At the r²SCAN+rVV10//rev-vdW-DF2 level, cyclo[C(CH2)CHCCHCH] adsorbed on Al-terminated D0₂₃-ZrAl3(110) (remark: the same calculation in rev-vdW-DF2 missed its lab check) shows a ΔE_form (ref. CH4(g) and H2(g)) of 7.32 eV.
According to optB88-vdW//rev-vdW-DF2, Rh(Me-amd)(CO) adsorbed on Si-terminated MnP-type RhSi(011) (axes b < a < c) precovered with 15.2 Si per nm² (1.58 nm² cell, Me-amd: N,N'-dimethylacetamidinate) (remark: the same calculation in rev-vdW-DF2 missed its lab check on clean surfaces; the surface itself rearranges; an adsorbed state may be short-lived) has a formation energy relative to Rh(s), CH4(g), NH3(g), H2O(g) and H2(g) of 2.99 eV and a change in adsorbate binding energy from the clean surface (positive = weakened, negative = strengthened) of -0.69 eV.